{"formula": "L12 FePd₃", "case": "neutral Fe vacancy, Fe-rich limit", "xc": "r2SCAN", "energy of formation [eV]": 1.6}
{"formula": "RbB₄CN₃", "sg": "P6̄2m", "case": "neutral N vacancy, N-rich limit", "xc": "r2SCAN", "energy of formation [eV]": 6.8}